{"formula": "bare (001) surface of C54-TiSi2", "case": "Cl atom (in Cl4Ta; bonded to Ta) of reacted TaCl5 (split into Cl4Ta (on Si and Ti) and Cl (on Ti)), coverage 0.64 per nm²", "xc": "r²SCAN ΔSCF on r²SCAN+rVV10 geometries", "remark": "not checked against measurements; the thin slab distorts; the surface is metastable, as it has a lower form; other products may be lower", "core-level Cl 2p3/2 binding-energy shift (relative to Cl bonded to Ta in gaseous TaCl5, a mean over 5 such atoms, after adding the adsorbate-free surface's work function) [eV]": -3.41, "initial-state part of the Cl 2p3/2 shift (relative to Cl bonded to Ta in gaseous TaCl5, a mean over 5 such atoms, after adding the adsorbate-free surface's work function) [eV]": -1.22, "final-state (screening) part of the Cl 2p3/2 shift (relative to Cl bonded to Ta in gaseous TaCl5, a mean over 5 such atoms, after adding the adsorbate-free surface's work function) [eV]": -2.19}
{"formula": "O-covered Ir(111) (0.25 ML, fcc sites, 2×2)", "case": "Cl atom (in Cl4Ta; bonded to Ta, and to Ir of the surface; Cl-Ta 2.56 Å, Cl-surface Ir 2.40 Å; one of 2 alike) of reacted TaCl5 (split into Cl4Ta (on Ir and O) and Cl (on Ir)), coverage 0.98 per nm²", "xc": "PBEsol ΔSCF on r²SCAN+rVV10 geometries", "remark": "not checked against measurements; other products may be lower", "core-level Cl 2p3/2 binding-energy shift (relative to Cl bonded to Ta in gaseous TaCl5, a mean over 5 such atoms, after adding the adsorbate-free surface's work function) [eV]": -2.06}